Calculated properties

Formula; Symmetry; System; Theory; Result
Cd2HgS3; No. 36; conduction electrons; HSE06 + SOC; "Seebeck coefficient α for a doping density of 1e+18/cm³ at 300 K -248 μV K⁻¹; Seebeck coefficient α for a doping density of 1e+19/cm³ at 300 K -91 μV K⁻¹; Seebeck coefficient α for a doping density of 1e+20/cm³ at 300 K -24 μV K⁻¹"
Mg2TaVO6; R3; at 300 K; r2SCAN+U; "phonon frequency at which cumulative κ_lat reaches 50% of the total 63 cm⁻¹; phonon frequency at which cumulative κ_lat reaches 90% of the total 136 cm⁻¹"